Crystal & Space group & Case & Functional & Remark & Activation energy for Si-vacancy-mediated diffusion at equilibrium under Ir-rich conditions, referenced to the most stable site [eV] & Si-rich equilibrium activation enthalpy of diffusion via V_Si, with its most stable site as the zero of energy [eV] \\
\hline
IrSi & Pnma, No. 62 & Al impurity, chemical potentials bounded by the elemental phases or spontaneous vacancy formation, competing compounds not considered & optB86b-vdW on r2SCAN geometries & the same calculation in r2SCAN missed its lab check & 3.19 & 5.68 \\